{"compound": "rhenium dinitride", "space_group": "C2/m", "method": "r²SCAN", "shear modulus of elasticity [GPa]": 238, "E-modulus [GPa]": 594}
{"compound": "LiFe₅O₄F₈", "space_group": "Cmmm", "method": "r2SCAN+U", "shear modulus of elasticity [GPa]": 62, "E-modulus [GPa]": 160}